Calculated properties

Calculations on the (11-20) surface of ZrMoN2 (P-6m2) (4.5 Å film) with DFT (PBE) yield a work function φ of 3.5 eV.
Calculations on a neutral aluminum-on-lead antisite in PbAl2SnO6 (R3, #146) (relative to the pure elements, supercell of 40 atoms) with r2SCAN meta-GGA yield an energy of formation of -2.2 eV.
Calculations on a (111)-oriented film of Pd (palladium) (~11 Å thick, outermost Pd replaced by Ni) with DFT-LDA yield a work function φ of 5.2 eV.
Calculations on the (100) surface of Cu2As (P4/nmm) (9.4 Å film) with r2SCAN meta-GGA yield a calculated electronic band gap of 0.0 eV.